{"compound": "IrLa", "space_group": "Pnma, #62", "method": "r2SCAN", "unscreened plasma energy of free electrons [eV]": 2.37, "least unscreened plasma energy over polarisations [eV]": 1.87, "lowest plasmon [eV]": 10.91, "sunlight absorbed by an opaque piece [%]": 40, "daylight through a 10 nm film [%]": 14, "width of hyperbolic range [eV]": 0.00}
{"compound": "Y2Ru3Pd", "space_group": "R-3m", "method": "r2SCAN", "unscreened plasma energy of free electrons [eV]": 3.46, "least unscreened plasma energy over polarisations [eV]": 1.44, "lowest plasmon [eV]": 9.92, "plasmonic quality −ε1/ε2 at 633 nm": 0.31, "sunlight absorbed by an opaque piece [%]": 33, "daylight through a 10 nm film [%]": 14}
{"compound": "IrRu3Y2Ge4", "space_group": "P-4m2, #115", "method": "r2SCAN", "unscreened plasma energy of free electrons [eV]": 4.25, "least unscreened plasma energy over polarisations [eV]": 3.61, "lowest plasmon [eV]": 17.87, "sunlight absorbed by an opaque piece [%]": 50, "daylight through a 10 nm film [%]": 28, "width of hyperbolic range [eV]": 0.00}
{"compound": "Cu4ZrSc2Si4", "space_group": "Immm, #71", "method": "r2SCAN", "unscreened plasma energy of free electrons [eV]": 3.23, "least unscreened plasma energy over polarisations [eV]": 2.86, "lowest plasmon [eV]": 17.22, "sunlight absorbed by an opaque piece [%]": 48, "daylight through a 10 nm film [%]": 20, "width of hyperbolic range [eV]": 0.00}
{"compound": "ZnGa4", "space_group": "P4/mmm", "method": "r2SCAN", "unscreened plasma energy of free electrons [eV]": 8.35, "least unscreened plasma energy over polarisations [eV]": 7.67, "lowest plasmon [eV]": 13.40, "plasmonic quality −ε1/ε2 at 633 nm": 1.3, "sunlight absorbed by an opaque piece [%]": 17, "daylight through a 10 nm film [%]": 11}
{"compound": "GaCu2Pt3", "space_group": "Cmmm, #65", "method": "r2SCAN", "unscreened plasma energy of free electrons [eV]": 6.33, "least unscreened plasma energy over polarisations [eV]": 5.57, "plasmonic quality −ε1/ε2 at 633 nm": 0.23, "sunlight absorbed by an opaque piece [%]": 35, "daylight through a 10 nm film [%]": 26, "width of hyperbolic range [eV]": 0.00}
{"compound": "LaRhPdSnSb", "space_group": "P4/nmm", "method": "r2SCAN", "unscreened plasma energy of free electrons [eV]": 4.45, "least unscreened plasma energy over polarisations [eV]": 3.46, "lowest plasmon [eV]": 12.92, "plasmonic quality −ε1/ε2 at 633 nm": 0.01, "sunlight absorbed by an opaque piece [%]": 46, "daylight through a 10 nm film [%]": 40}
{"compound": "ordered Hf1.5Zr1.5In", "space_group": "Pmmm, #47", "method": "r2SCAN", "unscreened plasma energy of free electrons [eV]": 3.44, "least unscreened plasma energy over polarisations [eV]": 3.29, "lowest plasmon [eV]": 14.83, "plasmonic quality −ε1/ε2 at 633 nm": 0.26, "sunlight absorbed by an opaque piece [%]": 38, "daylight through a 10 nm film [%]": 24}